{"compound": "ScZrSb", "space_group": "I4/mmm, no. 139", "method": "r²SCAN+rVV10", "volumetric mass density [g/cc]": 6.26, "E_coh [eV atom⁻¹]": 5.18, "total DOS at the Fermi energy [per eV per atom]": 1.05}
{"compound": "CuBeBr3", "space_group": "Pmna, no. 53", "method": "r²SCAN+rVV10", "volumetric mass density [g/cc]": 4.21, "E_compound − E_competing phases [meV atom⁻¹]": 25, "E_coh [eV atom⁻¹]": 3.29}
{"compound": "Mg3AlP3", "space_group": "P2/m", "method": "r2SCAN", "volumetric mass density [g/cc]": 2.12, "E_coh [eV atom⁻¹]": 3.45}
{"compound": "PbThF8", "space_group": "P-4, no. 81", "method": "r²SCAN+rVV10", "volumetric mass density [g/cc]": 7.84, "E_compound − E_competing phases [meV atom⁻¹]": 18, "E_coh [eV atom⁻¹]": 4.93}
{"compound": "Mg2Pt", "space_group": "I4/mcm, no. 140", "method": "r2SCAN", "volumetric mass density [g/cc]": 7.21, "E_compound − E_competing phases [meV atom⁻¹]": -18, "E_coh [eV atom⁻¹]": 3.77, "total DOS at the Fermi energy [per eV per atom]": 0.23}
{"compound": "TlHfTeSe", "space_group": "P3m1, no. 156", "method": "r²SCAN+rVV10", "volumetric mass density [g/cc]": 8.29, "E_compound − E_competing phases [meV atom⁻¹]": 73, "E_coh [eV atom⁻¹]": 4.44, "total DOS at the Fermi energy [per eV per atom]": 0.55}
{"compound": "NaScPd2", "space_group": "Fm-3m, no. 225", "method": "PBE", "volumetric mass density [g/cc]": 6.50, "E_compound − E_competing phases [meV atom⁻¹]": 184, "E_coh [eV atom⁻¹]": 3.63, "total DOS at the Fermi energy [per eV per atom]": 0.49}
{"compound": "Mg3PtAu2In3", "space_group": "P-62m, no. 189", "method": "r2SCAN", "volumetric mass density [g/cc]": 9.38, "E_compound − E_competing phases [meV atom⁻¹]": 18, "E_coh [eV atom⁻¹]": 3.27, "total DOS at the Fermi energy [per eV per atom]": 0.33}
{"compound": "Sr2Mo2Ni12Ga3", "space_group": "R3m, no. 160", "method": "r2SCAN", "volumetric mass density [g/cc]": 8.12, "E_coh [eV atom⁻¹]": 4.30, "total DOS at the Fermi energy [per eV per atom]": 0.87}
{"compound": "Mg3MoO6", "space_group": "R3, no. 146", "method": "r²SCAN+rVV10", "volumetric mass density [g/cc]": 4.24, "E_coh [eV atom⁻¹]": 5.54}
{"compound": "Hf4CS", "space_group": "R3m, no. 160", "method": "r2SCAN", "volumetric mass density [g/cc]": 11.94, "E_compound − E_competing phases [meV atom⁻¹]": 25, "E_coh [eV atom⁻¹]": 6.97, "total DOS at the Fermi energy [per eV per atom]": 0.34}
{"compound": "PbSn(BO3)2", "space_group": "R-3", "method": "r²SCAN+rVV10", "volumetric mass density [g/cc]": 6.15, "E_compound − E_competing phases [meV atom⁻¹]": 10, "E_coh [eV atom⁻¹]": 5.82}
{"compound": "AcGaGe", "space_group": "I41md, no. 109", "method": "PBEsol", "volumetric mass density [g/cc]": 8.27, "total DOS at the Fermi energy [per eV per atom]": 0.32}
{"compound": "NaPdGe", "space_group": "P4/nmm, no. 129", "method": "r²SCAN+rVV10", "volumetric mass density [g/cc]": 5.49, "E_coh [eV atom⁻¹]": 3.58, "total DOS at the Fermi energy [per eV per atom]": 0.319}
{"compound": "BaSrCdTe3", "space_group": "Pnma, no. 62", "method": "r²SCAN+rVV10", "volumetric mass density [g/cc]": 5.55, "E_coh [eV atom⁻¹]": 3.69}
{"compound": "La3AsS3", "space_group": "R3c, no. 161", "method": "r2SCAN", "volumetric mass density [g/cc]": 5.59, "E_compound − E_competing phases [meV atom⁻¹]": 3, "E_coh [eV atom⁻¹]": 5.68}
{"compound": "ZrOSe", "space_group": "P4/nmm, no. 129", "method": "r2SCAN", "volumetric mass density [g/cc]": 6.86, "E_compound − E_competing phases [meV atom⁻¹]": 58, "E_coh [eV atom⁻¹]": 6.29}
{"compound": "Ba3SbI3", "space_group": "R3c, no. 161", "method": "r²SCAN+rVV10", "volumetric mass density [g/cc]": 5.17, "E_compound − E_competing phases [meV atom⁻¹]": 11, "E_coh [eV atom⁻¹]": 3.82}
{"compound": "PbMnSbO6", "space_group": "P312, no. 149", "method": "r²SCAN+U", "volumetric mass density [g/cc]": 7.06, "E_compound − E_competing phases [meV atom⁻¹]": 56, "total DOS at the Fermi energy [per eV per atom]": 0.26}
{"compound": "ZrCu5", "space_group": "F-43m", "method": "r²SCAN+rVV10", "volumetric mass density [g/cc]": 8.65, "E_compound − E_competing phases [meV atom⁻¹]": -6, "E_coh [eV atom⁻¹]": 4.58, "total DOS at the Fermi energy [per eV per atom]": 0.63}
{"compound": "SrPtP", "space_group": "P213, no. 198", "method": "r2SCAN", "volumetric mass density [g/cc]": 7.96, "E_coh [eV atom⁻¹]": 4.88, "total DOS at the Fermi energy [per eV per atom]": 0.225}
{"compound": "CsOs2P2", "space_group": "I4/mmm, no. 139", "method": "r²SCAN+rVV10", "volumetric mass density [g/cc]": 8.58, "E_coh [eV atom⁻¹]": 5.46, "total DOS at the Fermi energy [per eV per atom]": 0.47}
{"compound": "ZnPtV2O8", "space_group": "C2/m", "method": "r2SCAN", "volumetric mass density [g/cc]": 5.56, "E_compound − E_competing phases [meV atom⁻¹]": 6, "E_coh [eV atom⁻¹]": 5.17}
{"compound": "dhcp La", "space_group": "P63/mmc", "method": "PBE", "volumetric mass density [g/cc]": 6.22, "E_compound − E_competing phases [meV atom⁻¹]": 0, "E_coh [eV atom⁻¹]": 4.23, "total DOS at the Fermi energy [per eV per atom]": 1.80, "expt.": "density = 6.166 g/cm³ (hexagonal), cohesive energy = 102 kcal/mol (300 K, heat of atomization)"}
{"compound": "NdThAl4", "space_group": "P6/mmm, no. 191", "method": "r2SCAN", "volumetric mass density [g/cc]": 5.66, "E_compound − E_competing phases [meV atom⁻¹]": 18, "total DOS at the Fermi energy [per eV per atom]": 0.42}
{"compound": "Ni2In-type CaH2", "space_group": "P63/mmc", "method": "r2SCAN", "volumetric mass density [g/cc]": 2.10, "E_compound − E_competing phases [meV atom⁻¹]": 61, "E_coh [eV atom⁻¹]": 2.86, "expt.": "CaH2 (Pnma): density = 1.902 g/cm³ (298 K), cohesive energy = 2.75 eV per atom"}
{"compound": "Td-TaIrTe4", "method": "r²SCAN+rVV10", "volumetric mass density [g/cc]": 9.15, "E_compound − E_competing phases [meV atom⁻¹]": -35, "E_coh [eV atom⁻¹]": 4.74, "total DOS at the Fermi energy [per eV per atom]": 0.15}
{"compound": "KAuGe", "space_group": "P63/mmc, no. 194", "method": "PBE", "volumetric mass density [g/cc]": 5.78, "E_coh [eV atom⁻¹]": 2.73, "total DOS at the Fermi energy [per eV per atom]": 0.74}
{"compound": "Pt7AuO16", "space_group": "P-1, no. 2", "method": "r2SCAN", "volumetric mass density [g/cc]": 11.59, "E_compound − E_competing phases [meV atom⁻¹]": 43, "E_coh [eV atom⁻¹]": 4.18}
{"compound": "AlF3", "space_group": "Pm-3m, no. 221", "method": "r²SCAN+rVV10", "volumetric mass density [g/cc]": 3.02, "E_compound − E_competing phases [meV atom⁻¹]": 18, "E_coh [eV atom⁻¹]": 5.49, "expt.": "AlF3 (R-3c): cohesive energy = 2067.5 kJ/mol (298.15 K, enthalpy of atomisation at 298 K); AlF3 (trigonal, R-3c): density = 3.1 g/cm³"}
{"compound": "LaPt2Ge", "space_group": "Cmcm", "method": "r2SCAN", "volumetric mass density [g/cc]": 12.06, "E_compound − E_competing phases [meV atom⁻¹]": 11, "E_coh [eV atom⁻¹]": 5.88, "total DOS at the Fermi energy [per eV per atom]": 0.62}
{"compound": "RbBr2F", "space_group": "P4/mmm, no. 123", "method": "r2SCAN", "volumetric mass density [g/cc]": 3.66, "E_compound − E_competing phases [meV atom⁻¹]": -4}